crystal	case	theory	remark	¹⁷O NMR quadrupolar coupling parameter C_Q [MHz]
InGaZnO4 (amorphous, low density, 5.53 g/cm³)	O atom (bonded to 2 In, 1 Ga and 1 Zn; 3.04 Å from the defect) at an O vacancy holding one H (charge -1; as H on metal; the missing O was bonded to 1 In, 1 Ga and 2 Zn; nearest metals Zn at 1.9 Å, Ga at 1.9 Å, In at 2.3 Å, Zn at 2.4 Å and Ga at 3.5 Å)	HSE06 on r2SCAN geometries	such values missed their lab check; a learned potential made the glass; it may ionize in a larger cell; metals trap two of the electrons, and in HSE06 such forms are almost never as stable as charge +1	-3.95